Ga3AlP3As (Cm); DFT (PBEsol); distance from aluminum to the closest atom in its first coordination shell 2.373 angstrom; maximum first-shell bond length around aluminum 2.447 angstrom
tetragonal ScLaO3 (I4/mcm, #140); DFT (PBEsol); E_f -3.58 eV per atom
rhombohedral NbTaLiAgO6 (R3, #146), +2% uniaxial strain along [0001], other dimensions held; PBE0@PBE; calculated E_g 5.02 eV
TiVS4 (P-3m1), -0.8% biaxial strain in the (0001) plane; PBE+D3(BJ); cell volume per atom 16.8 A^3/atom
hexagonal Pb3CuZr5 (P63/mcm, #193), -1% biaxial strain in the (0001) plane; DFT (PBE); cell volume per atom 21.8 A^3/atom
hexagonal TaCsS3 (P63mc, #186), on the lattice of CsTaSe3; DFT (PBE); calculated E_g 0.71 eV
ZrNbN2 (P-1); DFT (r2SCAN); density of states within about 0.4 eV of the Fermi energy 0.346 states/eV per atom; ΔE vs. Pmma order -22.03 meV per atom
SnGeSe2, sheet, +3.2% uniaxial strain in its plane, at right angles to a shortest lattice vector, other dimensions held; DFT (PBEsol) (remark: doubtful); E_vac − E_VBM 4.33 eV
chalcopyrite CuGaTe2 (I-42d), +1.6% biaxial strain in the (001) plane, other dimensions held; DFT (PBE); lowest q = 0 optical phonon frequency ν_opt (minus sign if imaginary) 57.58 cm^-1
Ga4P3 (R-3m); optB88-vdW (remark: doubtful: it includes the strain energy of another functional's geometry); E_f -0.06 eV per atom
monoclinic Hg4TeSeS2 (Cm, #8); Stillinger-Weber (force field); lowest q = 0 optical phonon frequency ν_opt (minus sign if imaginary) 44.13 cm^-1
TiWCN (P3); WC (remark: doubtful: it includes the strain energy of another functional's geometry); E_f -0.64 eV per atom